First-principles data

Task: estimate the r2SCAN+rVV10 result for layered hexagonal (held flat) AlN with Sr on 12.5% of the cation sites and Sn on 12.5% of the cation sites (stress-free, one quasi-random Al36Sr6Sn6N48 cell) (remark: not checked against measurements).
Answer: lattice constant a 3.503 Å and lattice constant c 4.314 Å

Q: What does DFT (LDA) give for zinc blende GaN with Sr on 4.17% of the cation sites and Ge on 4.17% of the cation sites (stress-free, one quasi-random Ga44Sr2Ge2N48 cell) (remark: not checked against measurements)?
A: The lattice constant a is 4.495 Å.

Task: estimate the r2SCAN+rVV10 result for GaN:Mg,Si (16.7 and 16.7 cat%, respectively), layered hexagonal structure with the layers fixed flat (ε$_{xx}$ = ε$_{yy}$ = -2% referred to the wurtzite phase's (0001) plane, one SQS realization, Ga$_{32}$Mg$_8$Si$_8$N$_{48}$) (remark: not checked against measurements).
Answer: lattice constant a 3.102 Å and lattice constant c 5.272 Å

Task: estimate the DFT-HSE06 result for barium-doped Hf$_{0.75}$Zr$_{0.25}$O$_2$ in the polar Pca2_1 phase, Ba on 6.25% of cation sites with compensating V_O on 3.12% of O sites (cell and ions relaxed to zero stress, single Hf$_{23}$Zr$_7$Ba$_2$O$_{62}$ SQS cell) (remark: not checked against measurements).
Answer: lattice constant a 5.298 Å, lattice constant b 5.043 Å and lattice constant c 5.128 Å

Q: What does r2SCAN+rVV10 give for the layered hexagonal polymorph of AlN (kept unbuckled) containing 2.08% calcium in its cation sublattice and 2.08% oxygen in its anion sublattice (cell and ions relaxed to zero stress, single Al$_{47}$CaN$_{47}$O SQS cell) (remark: not checked against measurements)?
A: The lattice constant a is 3.299 Å and the lattice constant c is 4.162 Å.

Q: What does r2SCAN+rVV10 give for layered hexagonal Zn$_{0.67}$Mg$_{0.33}$O, held flat, with La substituted on 12.5% of cation sites and 6.25% of cation sites left vacant for charge compensation (cell and ions relaxed to zero stress, single Zn$_{23}$Mg$_{16}$La$_6$O$_{48}$ SQS cell) (remark: not checked against measurements)?
A: The lattice constant a is 3.500 Å and the lattice constant c is 4.505 Å.

Task: estimate the DFT-PBEsol result for wz-GaN:Sr,Ti with 25% Sr and 25% Ti as percentages of all cation sites (cell and ions relaxed to zero stress, single Ga$_{24}$Sr$_{12}$Ti$_{12}$N$_{48}$ SQS cell) (remark: not checked against measurements).
Answer: lattice constant a 3.409 Å and lattice constant c 5.343 Å

Task: estimate the r2SCAN+rVV10 result for Pca2₁ Hf$_{0.5}$Zr$_{0.5}$O$_2$:C (1.56% anion-site substitution, 1.56% of O sites vacant for charge compensation) (cell and ions relaxed to zero stress, single Hf$_{16}$Zr$_{16}$CO$_{62}$ SQS cell) (remark: not checked against measurements).
Answer: lattice constant a 5.229 Å, lattice constant b 5.059 Å and lattice constant c 5.085 Å

Task: estimate the DFT-PBEsol result for layered hexagonal (held flat) Zn0.67Mg0.33O with Y on 12.5% of the cation sites and compensating vacancies on 6.25% of the cation sites (stress-free, one quasi-random Zn23Mg16Y6O48 cell) (remark: not checked against measurements).
Answer: lattice constant a 3.511 Å and lattice constant c 4.431 Å

Task: estimate the DFT (LDA) result for Ba,W-codoped polar orthorhombic ZrO$_2$ (Pca2₁) with 3.12% Ba and 3.12% W on the cation sites (cell and ions relaxed to zero stress, single Zr$_{30}$BaWO$_{64}$ SQS cell) (remark: not checked against measurements).
Answer: lattice constant a 5.231 Å, lattice constant b 5.041 Å and lattice constant c 5.056 Å

Q: What does r2SCAN+rVV10 give for AlN:Mg,Hf (8.33 and 8.33 cat%, respectively), layered hexagonal structure with the layers fixed flat (ε$_{xx}$ = ε$_{yy}$ = 0% referred to the wurtzite phase's (0001) plane, one SQS realization, Al$_{40}$Mg$_4$Hf$_4$N$_{48}$) (remark: not checked against measurements)?
A: The lattice constant a is 3.171 Å and the lattice constant c is 4.470 Å.

Task: estimate the DFT-r2SCAN result for zinc blende GaN with Sb on 16.7% of the cation sites (stress-free, one quasi-random Ga40Sb8N48 cell) (remark: not checked against measurements).
Answer: lattice constant a 4.614 Å